Calculated properties

am-InGaZnO4, O atom (bonded to 1 Ga and 2 Zn; 2.77 Å from the defect) at an O vacancy (charge 0; the missing O was bonded to 1 In and 3 Zn; nearest metals Zn at 1.7 Å, Zn at 1.9 Å, In at 2.0 Å, Zn at 2.5 Å and Ga at 3.5 Å) by r2SCAN (remark: not checked against measurements; a learned potential made the glass; it may ionize in a larger cell; with the core hole its sign may differ) => initial-state oxygen 1s core-electron binding energy minus its mean value in the film without defects -0.47 eV, O 1s BE shift (initial state only, same atom, defective minus pristine) 0.25 eV